Calculated properties

monoclinic HfPdSiZr (Pm) / GGA-PBEsol / energy of formation: -0.7 eV per atom
WZ indium phosphide / GGA-PBE / energy of formation: -0.2 eV per atom [experimental value: InP (F-43m): formation enthalpy -88.7 kJ/mol (298 K)]
Ba2SnPbO6 (P4/mmm) / GGA-PBEsol / energy of formation: -2.0 eV per atom
rhombohedral lithium bifluoride (R-3m) / PBEsol+D3(BJ) / energy of formation: -2.4 eV per atom [experimental value: formation enthalpy -2.449 eV/atom (298 K)]
tetragonal MnO<sub>6</sub>Sr<sub>2</sub>Ti (P4/mmm) / GGA-PBEsol (remark: not the ground state) / energy of formation: -2.8 eV per atom
monoclinic AgCu<sub>7</sub>O<sub>4</sub> (P2/m) / PBEsol+D3(BJ) (remark: doubtful: it includes the strain energy of another functional's geometry) / energy of formation: -0.2 eV per atom
orthorhombic CN<sub>3</sub>Ti<sub>4</sub> (Pmmm) / DFT-LDA / energy of formation: -1.9 eV per atom
rhombohedral Cd<sub>2</sub>ClSb (R3m) / PBE+D3(BJ) / energy of formation: -0.3 eV per atom